DFT results

| crystal | space group | case | functional | surface energy [J/m²] |
|---|---|---|---|---|
| FSSr(001) surface | I4/mmm | alternative termination | r²SCAN | 1.57 |